DFT (PBE) gives PdNiGe (P3m1) (-0.8% biaxial strain in the (0001) plane) a V/N of 14 Å3/atom. HSE06 hybrid DFT gives SnPb4Se5 (I4/mmm) (-1% (001) biaxial strain) a calculated direct gap Eg,dir of 0.379 eV. WC gives TiSiO4 (titanium orthosilicate) (F-43m) a V/N of 21 Å3/atom. DFT (PBEsol) predicts that hexagonal cadmium telluride (P6_3mc) has an arithmetic mean of the Voigt and Reuss shear moduli of 14.12 GPa, an isotropic Young's modulus in the Voigt–Reuss–Hill (VRH) scheme of 38.08 GPa, an elastic stiffness constant C11 of 61.88 GPa, an elastic stiffness constant C12 of 34.69 GPa and an elastic stiffness constant C13 of 28.17 GPa. As measured, CdTe (F-43m) has a shear modulus of 14.2 GPa and a Young's modulus of 36.5 GPa. DFT (PBEsol) predicts that cubic double perovskite cesium silver indium bromide has an incompressibility of 29 GPa. EAM (force field) gives Ni4Pd2Co3Fe3 (Cm) (uniaxially strained by +2.4% along [100]) a V/N of 12 Å3/atom. r2SCAN meta-GGA gives B20 RuGe a V/N of 14 Å3/atom. DFT (PBEsol) predicts that ordered Hf0.5Ti0.5Ge (Amm2) has a cell length a of 7.459 angstrom, a b of 3.800 angstrom, a lattice constant c of 4.774 angstrom, a volumetric mass density of 9.121 g/cc, a nearest-neighbor distance averaged over all atoms of 2.635 angstrom and a shortest Ti–neighbor distance in the first coordination shell of 2.602 angstrom. DFT (PBE) predicts that ordered Ga0.75Al0.25P0.25As0.75 (Cm) has a ΔHf of -0.4 eV atom⁻¹. PET-MAD-S 1.6 (machine-learned potential) predicts that YPdGe (F-43m) has an aggregate compressional wave velocity VP of 4.416 km s⁻¹, a speed of sound (shear waves, polycrystal) of 2.118 km s⁻¹ and a Debye temperature from elastic constants of 253.9 K. DFT (PBE) gives Pb3CoLa3Dy2 (P6_3/mcm) a ΔHf of -0.5 eV atom⁻¹. r2SCAN meta-GGA predicts that rock-salt HfC (Fm-3m) has a V/N of 12 Å3/atom. PBE+D3 predicts that ordered Mg0.5Zn0.5O (P3m1) (P = 2.5 GPa) has a V/N of 12 Å3/atom. DFT (PBE) gives Ca4Cd4As3PCl4 (P-6m2) (+0.5% (0001) biaxial strain) an energy relative to the unstrained structure of 0.337 meV per atom and an average in-plane stress (tensile positive) of 0.515 GPa. DFT (PBE) predicts that AuPd (R-3m) (+1.6% (0001) biaxial strain) has a density of states within about 0.2 eV of the Fermi energy of 0.666 states/eV per atom, a ⟨vF⟩ of 4.815 10⁵ m/s, an energy relative to the unstrained structure of 5.596 meV per atom and an average in-plane stress (tensile positive) of 3.171 GPa. PW91 predicts that 6H-SiC (P63mc) (remark: doubtful: it includes the strain energy of another functional's geometry) has an energy relative to the R3m phase of -0.64 meV per atom. PET-MAD-S 1.6 (machine-learned potential) gives Al2AsSb (R3m) a ΔHf of -0.4 eV atom⁻¹. DFT (PBEsol) predicts that AlScGa4In2Se12 (P1) has a directionally averaged hole effective mass (harmonic mean) of 0.786 m_0. DFT (PBEsol) gives RuHfSn2O6 (P4/mmm) (in the Sn2HfZrO6 lattice) a magnetization M of 0.2 Bohr magnetons per atom. DFT (PBEsol) gives MoTiN2O2 (C2/m) (-1% (010) biaxial strain) a V/N of 12 Å3/atom. revTPSS predicts that ordered Hf0.5Zr0.5GeO4 (I-4) (-0.8% (001) biaxial strain) has a CBM effective mass of 0.76 m_0. DFT (PBEsol) gives Al2FeLaO6 (P4/mmm) (remark: doubtful) a density of states within about 0.2 eV of the Fermi energy of 0.123 states/eV per atom and a spin polarization near EF of -86.00 %. DFT (PBEsol) predicts that BNbO4 (I41/amd) (+1.5% shear strain between [110] and [001]) has a directionally averaged hole effective mass (harmonic mean) of 1.910 m_0. DFT (PBE) gives AlTaO4 (aluminum tantalate) (Cmmm) (+1.8% [100]/[001] shear strain) a lowest ω_opt(Γ) (< 0 if imaginary) of 94.49 1/cm.